Simulation summary

- β-Si3N4(0001) terminated with 6.0 OH/nm² and 6.0 NH/nm², etch step (*N)2(*NH)SiF + HF(g) + NH3(g) → (*N)2SiF2···*NH2 + NH3(g) (HF adding across the Si-N back bond (to *NH), with NH3 as the proton's relay), 1.50 nm² cell: transition-state theory on HSE06-D3(BJ)//r2SCAN+rVV10 (remark: r2SCAN+rVV10 missed its lab check on barriers; a lower path may exist; the surface is metastable, as it has a lower form) log10 k_ads→TS (s⁻¹) at 25 °C, adsorbed state as reactant -15.5, log10 k_ads→TS (s⁻¹) at 250 °C, adsorbed state as reactant -3.5, log10 k_ads→TS (s⁻¹) at 600 °C, adsorbed state as reactant 3.0
- otherwise hydrogen-covered, 2×1-reconstructed (001) surface of silicon, reaction F* + H* → HF(g) (recombinative desorption) at facing atoms of two dimer rows (Si-F and Si-H), 2.36 nm² cell: transition-state theory on HSE06-D3(BJ)//r2SCAN+rVV10 (remark: r2SCAN+rVV10 missed its lab check on barriers) log_10 of the elementary rate constant k in s⁻¹ for passage over the barrier at T = 400 °C -10.8, log_10 of the elementary rate constant k in s⁻¹ for passage over the barrier at T = 600 °C -5.3, log_10 of the elementary rate constant k in s⁻¹ for passage over the barrier at T = 800 °C -1.8, log_10 of the elementary rate constant k in s⁻¹ for passage over the barrier at T = 1000 °C 0.7
- amorphous SiO2 with 4.1 OH per nm², reaction O-H* + O-GeMe3* → (O)2GeMe2* + CH4 (later ligand exchange; following O-H* + GeMe4 → O-GeMe3* + CH4; the grafted Ge is bonded to one O of the surface), 1.45 nm² cell: transition-state theory on r2SCAN+rVV10 (remark: this method missed its lab check on barriers; one patch of a glass that a learned potential made) log_10 of the elementary rate constant k in s⁻¹ for passage over the barrier at T = 100 °C -16.0, log_10 of the elementary rate constant k in s⁻¹ for passage over the barrier at T = 200 °C -10.1, log_10 of the elementary rate constant k in s⁻¹ for passage over the barrier at T = 300 °C -6.2, log_10 of the elementary rate constant k in s⁻¹ for passage over the barrier at T = 400 °C -3.5